DFT results

* Al4SiO8 [C2/m]: r2SCAN meta-GGA a-axis length 11.78 Å, b lattice parameter 2.854 Å, lattice parameter c 9.036 Å, theoretical density 3.548 g cm⁻³, average nearest-neighbor distance 1.762 Å, conventional unit cell angle β 125.6 deg; vs lab value: Al4SiO8 (mullite): density 3.08 g/cm³ (white fused mullite, 77.7% Al2O3)